Compound  Symmetry  System  Method  Remark  Apparent carrier density 1/(e·abs(⟨RH⟩)) at 295 K [×10²² cm⁻³]  Ratio of Hall mobility to mean free path (in nm) at 295 K [cm²/Vs]
hexagonal Mg3Pt  P6_3/mmc  crystal structure from r2SCAN  HSE06 + Boltzmann transport with a constant mean free path  the same calculation in r2SCAN missed its lab check  51.2  0.112
cubic Li3Pd  Fm-3m  crystal structure from r2SCAN  PBEsol + Boltzmann transport with a constant mean free path  the same calculation in r2SCAN missed its lab check  2.37  2.01
cubic CuBe  Pm-3m  crystal structure from r2SCAN  PBEsol + Boltzmann transport with a constant mean free path  the same calculation in r2SCAN missed its lab check  13.8  0.710
cubic CaSn3  Pm-3m  crystal structure from r2SCAN  r2SCAN + Boltzmann transport with a constant mean free path  this method missed its lab check; the lattice has imaginary phonons at 295 K in one or more functionals; the bands' parts of the mean Hall coefficient nearly cancel, so unequal scattering could change even its sign  1.77  1.77
hexagonal LaPdTl  P-62m  crystal structure from r2SCAN  PBEsol + Boltzmann transport with a constant mean free path  the same calculation in r2SCAN missed its lab check; so anisotropic that a polycrystal's value can lie far from the mean  1.27  2.56
hexagonal TiS  P-6m2  crystal structure from r2SCAN  r2SCAN + Boltzmann transport with a constant mean free path  this method missed its lab check  0.218  3.31
orthorhombic CaCuIn2  Cmcm  DFT-r2SCAN optimised structure, a0 < c0 < b0  PBEsol + Boltzmann transport with a constant mean free path  the same calculation in r2SCAN missed its lab check  6.36  0.519
LaPt2Ge2  P21/c  r2SCAN structure, axes b < c < a  PBEsol + Boltzmann transport with a constant mean free path  the same calculation in r2SCAN missed its lab check; so anisotropic that a polycrystal's value can lie far from the mean  7.34  0.412
monoclinic CaPdSi  P2_1/c  r2SCAN cell and atomic positions, with c > a > b  r2SCAN+SOC + Boltzmann transport with a constant mean free path  the same calculation in r2SCAN missed its lab check  7.93  0.294
monoclinic Ni3Te2  P2_1/m  r2SCAN cell and atomic positions, with c > a > b  r2SCAN + Boltzmann transport with a constant mean free path  this method missed its lab check; the bands' parts of the mean Hall coefficient nearly cancel, so unequal scattering could change even its sign  6.11  0.639
hexagonal Re2N  P6_3/mmc  crystal structure from r2SCAN  r2SCAN + Boltzmann transport with a constant mean free path  this method missed its lab check  3.95  1.44
ThCr2Si2-type BaRh2As2  I4/mmm  crystal structure from r2SCAN  HSE06 + Boltzmann transport with a constant mean free path  the same calculation in r2SCAN missed its lab check; the mean Hall coefficient's sign depends on the scattering that is assumed  14.9  0.253
hexagonal MoNiP  P-62m  crystal structure from r2SCAN  HSE06 + Boltzmann transport with a constant mean free path  the same calculation in r2SCAN missed its lab check  1.00  3.70
rhombohedral Ca3Ni7B2  R-3m  crystal structure from r2SCAN  r2SCAN + Boltzmann transport with a constant mean free path  this method missed its lab check; the bands' parts of the mean Hall coefficient nearly cancel, so unequal scattering could change even its sign; so anisotropic that a polycrystal's value can lie far from the mean  0.775  2.26
hexagonal Ru7B3  P6_3mc  crystal structure from r2SCAN  PBEsol + Boltzmann transport with a constant mean free path  the same calculation in r2SCAN missed its lab check  2.57  1.66
orthorhombic HfRhSi  Pnma  r2SCAN cell and atomic positions, with c > a > b  HSE06 + Boltzmann transport with a constant mean free path  the same calculation in r2SCAN missed its lab check  9.02  0.410